crystal; space group; functional; result
monoclinic Ag2HgSnTe2S2; C2; r²SCAN+rVV10; bulk modulus 43 GPa
orthorhombic Cr2MnC; Cmcm; DFT-r2SCAN; "mean Bader basin volume (Cr) 10.2 Å³; mean Bader basin volume (Mn) 10.9 Å³; mean Bader basin volume (C) 9.4 Å³"
monoclinic K3UTe4; P2/c; r²SCAN+rVV10; net moment 0.0 μB/atom
orthorhombic NiPt3; Cmmm; DFT-r2SCAN; "resistivity times mean free path along worst axis 7.64 ×10⁻¹⁶ Ω m²; spin polarisation of current 12 %"
rhombohedral Sr2Au15Sb2; R-3m; DFT-r2SCAN; "unscreened plasma energy of free electrons 3.94 eV; least unscreened plasma energy over polarisations 3.29 eV; plasmonic quality −ε1/ε2 at 633 nm 0.60; sunlight absorbed by an opaque piece 33 %; daylight through a 10 nm film 31 %; width of hyperbolic range 0.00 eV"
monoclinic Cs4ThMo4O16; P2/c; DFT-r2SCAN; "energy above hull 0.0 meV/atom; cohesive energy 5.57 eV/atom; density 4.79 g/cm³; formation energy with spin-orbit coupling -2.501 eV/atom"
WMo3Cr4; Pmmm; DFT-r2SCAN; "colour CIELAB (L*) 82; colour CIELAB (a*) -2; colour CIELAB (b*) 2; colour CIELAB (C*) 3"
orthorhombic BaSrCuSi3; Fmmm; DFT-r2SCAN; "permittivity at 633 nm (ε1) 8.5; permittivity at 633 nm (ε2) 9.9"
VRhPd; Cmcm; DFT-r2SCAN; "log moment slope with log volume 6.17; hydrostatic bulk modulus 216 GPa"
monoclinic CsRe3Se4Br2; P2_1/c; r²SCAN + SOC; "valence spin splitting 0.00 meV; valence spin splitting coefficient α 0.00 eV Å; conduction spin splitting 0.00 meV; conduction spin splitting coefficient α 0.00 eV Å"
HfRh6As4; P-6m2; DFT-r2SCAN; resistivity times mean free path along worst axis 29.9 ×10⁻¹⁶ Ω m²
Ca2BeGe2O7; P-421m; DFT-r2SCAN; "quadrupole coupling size (Be) 0.071 MHz; highest NQR line (Be) 0.036 MHz; field gradient Vzz (Ge) 9.45 ×10²¹ V/m²; field gradient's asymmetry (Ge) 0.55; quadrupole coupling size (Ge) 44.8 MHz; highest NQR line (Ge) 7.28 MHz"